Computed values

Formula  Space group  Case  Method  Remark  Result
near-interface H interstitial in GeO2/Ge(111)  -  depth of 5.8 Å in amorphous GeO2 from interface 1, 1 O neighbor(s) in charge state +1, 1 O neighbor(s) in charge state -1  HISS  one site in one model; includes a wider rearrangement of the stack; the H stays a proton, with its electrons on the stack's own atoms; its depth differs with its charge; the same calculation in HSE06 missed its lab check  effective electron correlation energy, U_eff, of the defect in charge state 0 -0.89 eV
α-cristobalite SiO2(101) surface with 4.9 single silanol groups per nm²  -  Ni atom (in C3NiO3; bonded to 3 C, and to O of the surface) of the adsorbed product of the step Ni(CO)4 → Ni(CO)3* + CO, coverage 0.61 × 10¹⁴ cm⁻²  r2SCAN on r2SCAN+rVV10 geometries  the product may have lower forms  ground-state partial charge on Ni from Bader analysis 0.57 e; atoms-in-molecules (AIM) charge on Ni with the core vacancy present and its charge counted 0.68 e; gain in QTAIM electron population of the adsorbate due to the core hole (exaggerates the charge transfer) 0.08
HfO2 (polar orthorhombic Pca2₁) doped with Y on 6.25% of the cation sublattice and charge-balanced by vacancies on 1.56% of O sites  -  (001) film, +1% biaxial strain, Hf30Y2O63 SQS cell, homogeneous polarization switching with polar and spacer layers interchanged  r2SCAN+rVV10  this method missed its lab check; real films switch at far lower fields  ideal coercive field from the steepest point of the switching energy profile, forward 20.6 MV/cm; intrinsic switching field from the maximum slope of the energy path, backward 17.7 MV/cm
clean (10-10)-oriented GaN surface  -  C atom (bonded to 3 H and C; C-C 1.52 Å) of intact adsorbed SiH3(NiPr2), coverage 1.01 × 10¹⁴ cm⁻²  PBEsol ΔSCF on r2SCAN+rVV10 geometries  its lab check passed, but had no case like this; at best metastable, as a reacted form is lower  binding energy Eb of the carbon 1s level with respect to the vacuum level of the surface without adsorbates (calibrated to one measured line) 290.00 eV
O interstitial near the amorphous HfO2/amorphous SiO2 interface  -  distance to interface 1 = 4.0 Å, in a-SiO2, CN(O) = 2 at q = +2, CN(Hf) = 3 at q = -2  TASK  one site in one model; one charge is only metastable; its depth differs with its charge; the same calculation in HSE06 missed its lab check  (+2/+1) charge transition level above the VBM of amorphous HfO2 -0.04 eV
the reaction NbF5* → NbF4* + F* on Si-terminated NbSi2(10-12) precovered with 3.3 N(CH3)2 per nm²  -  1.53 nm² cell  harmonic transition-state theory on optB88-vdW//rev-vdW-DF2  the same calculation in rev-vdW-DF2 missed its lab check on clean surfaces' barriers; the surface itself rearranges; an adsorbed state may be short-lived; the search may have missed a lower arrangement of the layer; may be too fast, as any rise to the separated fragments isn't counted  log10 of the forward rate constant in s⁻¹ at 200 °C 12.5; log10 of the forward rate constant in s⁻¹ at 300 °C 12.5; log10 of the forward rate constant in s⁻¹ at 400 °C 12.5
the aqueous oxidation of the Ge-Si bond of Ge(SiH3)(OH)F-SiH3 (a cluster model of SiGe) by peracetic acid  -  3 further explicit waters, etchant at 1 mol/L, an alternative to the lowest path found, multistep oxidation  ωB97M-V/SMD//B3LYP-D4  this method missed its lab check; ωB97M-V's barriers for Ge and SiGe are far above those from measured etch rates  free energy of activation ΔG_act (25 °C, max. rise from reactants or any prior minimum) 76.4 kJ/mol
amorphous form of Ga2O3  -  Ga atom (bonded to 4 O; 3.60 Å from the defect) at an O vacancy (charge +2; the missing O was bonded to 3 Ga; nearest metals Ga at 1.8 Å, Ga at 2.5 Å, Ga at 2.5 Å, Ga at 2.5 Å and Ga at 3.1 Å)  HSE06 on r2SCAN geometries  such values missed their lab check; a learned potential made the glass; includes a lasting rearrangement of the glass; the sign means little, as η is near 1  ⁷¹Ga quadrupolar coupling constant C_Q 19.0 MHz
gas-phase silyl-transfer TS leading from the reactants HfI4 and Si2Cl6 to the products Hf(SiCl3)I3 and SiCl3I  -  S = 0 pathway  ωB97X-D3(BJ)  -  Hf···I separation in the bond undergoing cleavage 2.93 Å; Mayer bond order of the breaking Hf–I bond 0.52; breaking Si–Si bond length 2.78 Å; Mayer bond order of the scissile Si–Si bond 0.43; r(Hf–Si) for the bond being formed 2.92 Å; MBO(Hf···Si) for the bond being formed 0.36
bare wurtzite ZnO(10-10)  -  Cl atom (bonded to 2 Zn of the surface; Cl-surface Zn 2.20 to 2.52 Å) of the adsorbed product of the step TiCl3* → TiCl2* + Cl* (earlier: TiCl4 dissociates at its bond to Cl), coverage 0.75 per nm²  r2SCAN ΔSCF on r2SCAN+rVV10 geometries  not checked against measurements; the product may have lower forms  Cl 2p3/2 BE shift (reference: Cl attached to Ti in TiCl4 vapor) -2.13 eV; Cl 2p3/2 BE shift, initial-state part (reference: Cl bonded to Ti in gas-phase TiCl4) -0.99 eV; final-state contribution to the Cl 2p3/2 core-level shift relative to Cl bonded to Ti in gas-phase TiCl4 -1.14 eV
gaseous Fe(CO)4(PMe3)⁻  -  doublet, in loosely held pieces, anion of: tetracarbonyl(trimethylphosphine)iron  ωB97X-D3(BJ)  -  zero-point vibrational energy 4.002 eV
reaction Si3H8* + Br* → SiH3SiH2SiH2* + HBr* on Si-terminated tetragonal MoSi2(112) precovered with 6.5 Br per nm²  -  periodic surface cell of 1.24 square nanometres  rev-vdW-DF2  not checked against measurements; the surface itself rearranges; the layer rearranges into a higher form than its reference, and a lower one may exist; the layer has a lower arrangement that the search missed  reaction energy at infinite separation of the adsorbed species 0.93 eV
amorphous ternary oxide containing indium and gallium in a mole ratio of 1 to 1  -  O atom (bonded to 3 In and 1 Ga; 2.85 Å from the defect) at an O vacancy with one H 3.2 Å away (charge -1; as H on metal; the missing O was bonded to 1 In and 2 Ga; the metals nearest to the vacant site are In at 1.7 Å, Ga at 1.7 Å, Ga at 2.2 Å, Ga at 2.6 Å and Ga at 3.5 Å)  LAK on r2SCAN geometries  such values missed their lab check; a learned potential made the glass; metals trap two of the electrons, and in HSE06 such forms are almost never as stable as charge +1; includes a lasting rearrangement of the glass  ¹⁷O quadrupole coupling C_Q (eQV_zz/h) -2.44 MHz
amorphous Ga-Zn oxide (Ga:Zn = 2:1)  -  O atom (bonded to 2 Ga and 1 Zn; 3.11 Å from the defect) at an O vacancy holding one H (charge +1; as H on metal; the missing O was bonded to 2 Ga and 1 Zn; nearest metals Ga at 2.1 Å, Zn at 2.4 Å, Ga at 2.5 Å, Ga at 2.6 Å and Zn at 3.2 Å)  r2SCAN  such values missed their lab check; a learned potential made the glass  ¹⁷O quadrupole coupling C_Q (eQV_zz/h) 5.36 MHz; quadrupole asymmetry parameter η 0.33
O interstitial near the amorphous HfO2/amorphous InGaZn4O7 interface  -  distance to interface 1 = 2.4 Å, in a-HfO2, local coordination 3 Hf + 1 O at q = +2, 4 Hf at q = -2  HISS  one site in one model; the defect moves or rebonds away from this site; the same calculation in HSE06 missed its lab check  (+2/0) charge transition level above the VBM of amorphous InGaZn4O7 1.69 eV
the reaction HCOOH* → COOH* + H* on Mo(321) precovered with 2.7 CH2CHCH2 per nm²  -  1.11 nm² cell  optB88-vdW//rev-vdW-DF2  the same calculation in rev-vdW-DF2 missed its lab check on clean surfaces' barriers; the barrier may be too high, as the path starts above the reactants' lowest state  barrier height from the adsorbed reactant to the transition state 0.64 eV; reverse activation barrier from the separately adsorbed products 1.18 eV; difference in gas-referenced transition-state energy between the covered and clean surfaces (covered − clean) 0.36 eV
Ru54W36C10 with an amorphous structure  -  prepared by the melt-quenching technique  r2SCAN on PBEsol geometries  a learned potential made the glass  approximate Ru contribution to the projected density of states at the Fermi level 67 %; approximate W contribution to the projected density of states at the Fermi level 31 %; approximate C contribution to the projected density of states at the Fermi level 1 %
amine-functionalized monoclinic HfO2(001) bearing 3.8 bridging NH2 and 3.8 bridging OH groups per square nanometer  -  Cl atom (bonded to Cl, and to N and Hf of the surface) of intact adsorbed Cl2, coverage 0.95 × 10¹⁴ cm⁻²  PBEsol ΔSCF on r2SCAN+rVV10 geometries  its lab check passed, but had no case like this; the surface is metastable, as it has a lower form; at best metastable, as a reacted form is lower; a bond of the surface opens; less sure, as electrons probably drifted into a level that the hole pulls down  binding energy Eb of the chlorine 2p3/2 level with respect to the vacuum level of the surface without adsorbates (calibrated to one measured line) 204.30 eV
O-deficient site (V_O) with 2 Cl added, close to the a-SiO2/a-InGaZnO4 interface  -  1.3 angstroms inside the InGaZnO4 (amorphous) from interface 1  HSE06  one site in one model  total spin magnetization in charge state +2 0.00 μ_B
gas-phase ion-pair formation e⁻ + TaCl(NMe2) → TaCl⁻ + NMe2⁺ (rearranged) + e⁻  -  -  r2SCAN-D4//ωB97X-D3(BJ)  not checked against measurements; a ground state's spin is unsure  0 K thermochemical threshold energy 9.17 eV
ordered ZnSe0.25S0.75  P-43m, #215  Pt-for-Zn substitution, ordered alloy  r2SCAN  this charge state isn't settled  Bader charge of the Pt atom in charge state +1 0.37 e
InGaZnO4 (amorphous, low density, 4.75 g/cm³)  -  O atom (neighbours Ga at 1.83 Å (which has 4 O), Zn at 2.03 Å (4 O), In at 2.17 Å (5 O)), no defects, quench #7, broadening = 1 eV, energy calibrated to expt. ZnO peak  r2SCAN with half a core hole  not checked against measurements; a learned potential made the glass  O K-edge XANES peak cross-section (only peak) 1.11 Mb
thermal ALD of Co on Co(0001) from Co(tmeda)Cl2, then NH3  -  doses: 10 Pa for 2 s then 100 Pa for 10 s, with 5 s purges, tmeda: tetramethylethylenediamine  a mean-field microkinetic model on rev-vdW-DF2 (worse than guessing on published processes)  this model missed its lab check; depends on steps whose barriers are unknown; the model has no sink for the precursor's carbon, so any that stays limits growth; no growth of Co, with solid C favoured; that may be false, as this functional puts deposition too far uphill  net growth per cycle (GPC) of Co at 100 °C 0.00 atoms/nm²
amorphous In-Ga-Zn-O (In:Ga:Zn = 1:2:1)  -  O atom (bonded to 2 In, 1 Ga and 1 Zn; 3.79 Å from the defect) at interstitial H (charge -1; as a hydroxyl; nearest metals In at 2.7 Å, In at 2.9 Å, Ga at 3.1 Å, Ga at 3.2 Å and In at 3.2 Å)  r2SCAN  such values missed their lab check; a learned potential made the glass; metals trap two of the electrons, and in HSE06 such forms are almost never as stable as charge +1; includes a lasting rearrangement of the glass  ¹⁷O quadrupole coupling C_Q (eQV_zz/h) -0.72 MHz; quadrupole asymmetry parameter η 0.27
antipolar orthorhombic (Pbca) Hf0.5Zr0.5O2 with Sc on 12.5% of the cation sites and compensating vacancies on 3.12% of the O sites  -  clamped to the polar phase's (111) plane at +2% biaxial strain, in its own lowest orientation, one quasi-random Hf14Zr14Sc4O62 cell  HSE06 on r2SCAN+rVV10 geometries  not checked against measurements; the polar phase is strongly distorted  highest occupied state relative to that of the polar Pca2_1 film (anion alignment) -0.04 eV; CBM relative to the polar Pca21 film's CBM, anion-aligned -0.01 eV
AlN  -  N-site vacancy complexed with a Ca-for-Al substitution, net spin moment: 0 μB for charge 0, 1 μB for charge -1  DD-r2SCAN  -  offset ΔQ of the potential energy curve minima for charge states 0 and -1 1.56 amu^½ Å; maximum atomic displacement between charge states 0 and -1 0.14 Å
Ir(100)-mediated conversion of Ir(cyclo[C(CH2CH2)CHCHCHCH])(1,3-CHD)* to Ir(1,3-CHD)* and cyclo[C(CH2CH2)CHCHCHCH]*  -  chd: 1,3-cyclohexadiene  harmonic transition-state theory on rev-vdW-DF2  this method missed its lab check on barriers  log10 kb (s⁻¹ per site, unit coverages) at 300 °C 1.2
amorphous ternary oxide containing indium and zinc in a mole ratio of 5 to 1  -  In atom (bonded to 5 O at 2.04 to 2.23 Å), quenched structure 4, no defects  HSE06 on r2SCAN geometries  such values missed their lab check, which had only other elements; a learned potential made the glass; the sign means little, as η is near 1  ¹¹⁵In C_Q -348 MHz
F-43m phase of BAs with C-for-As substitution at 3.12% of the As positions (doping level 1.1×10²¹ cm⁻³)  -  periodic dopants in the neutral charge state, lattice vectors of the r2SCAN-relaxed undoped host  r2SCAN  not checked against measurements  SOC-induced change in E_VBM − EF (undoped host, rigid-band approximation, same hole concentration) 0.064 eV
Mn substituting for Ni at the coincidence interface of NiAl(110) with two sheets of graphene  -  substituting on the most open Ni site, one solute atom per 1.04 nm², matched at 9:20 surface cells, rotated by 30°, graphene strained by 0.8% and -1.2%  r2SCAN+rVV10  not checked against measurements; an idealized interface, with no sites tried inside the graphene  E_seg vs. substitutional solute in bulk NiAl (E_seg < 0: segregation favored) -0.65 eV
gaseous Ru(vtms)(CO)4  -  name: tetracarbonyl(vinyltrimethylsilane)ruthenium  ωB97M-V//ωB97X-D3(BJ)  -  C-centred 2p character of the orbital holding the additional electron in the structurally relaxed anion 45 %; O-centred 2p character of the orbital holding the additional electron in the structurally relaxed anion 22 %; Ru-centred 4d character of the orbital holding the additional electron in the structurally relaxed anion 17 %; C-centred 2s character of the orbital holding the additional electron in the structurally relaxed anion 10 %; excess-electron orbital weight outside the occupied free-atom shells (relaxed anion) 5 %; RMS radius of the excess-electron orbital in the relaxed anion 2.0 Å
polar orthorhombic (Pca21) HfO2 with Sn on 6.25% of the cation sites  -  (001) film, 0% epitaxial strain, one Hf30Sn2O64 SQS supercell  r2SCAN+rVV10  not checked against measurements  tr(ε^S)/3 (static, relative) 20.9; static dielectric constant normal to the film at fixed strain 21.8; average high-frequency dielectric constant ε∞ 4.73; εa at fixed strain (static, long axis) 18.4; constant-strain static dielectric constant, b-axis component 22.4; static dielectric constant along the polar c axis at fixed strain 21.8